Computed values

V_O–N complex near the o-Hf<sub>0.5</sub>Zr<sub>0.5</sub>O<sub>2</sub>(100)/a-Al<sub>2</sub>O<sub>3</sub> interface, at a depth of 0.7 Å in amorphous Al<sub>2</sub>O<sub>3</sub> from interface 1 | r2SCAN (remark: one site in one model; not checked against measurements) | E<sub>b</sub>(N) at constant q = 0 (vs. free N atom, E<sub>b</sub> > 0 means bound): 5.99 eV | binding energy (positive if bound) relative to a free N atom (Fermi level at the CBM of orthorhombic Hf0.5Zr0.5O2): 8.70 eV